According to LAK on r2SCAN geometries, an O atom (bonded to 3 Ga; 2.93 Å from the defect) at an O vacancy (charge +2; the missing O was bonded to 1 Ga and 2 Zn; nearest metals Zn at 2.2 Å, Zn at 2.4 Å, Ga at 2.5 Å, Ga at 2.7 Å and Ga at 2.7 Å) in amorphous InGaZnO<sub>4</sub> quenched at 270 K/ps (remark: such values missed their lab check; a learned potential made the glass; includes a lasting rearrangement of the glass) has a C_Q (e²qQ/h) of ¹⁷O of 6.18 MHz.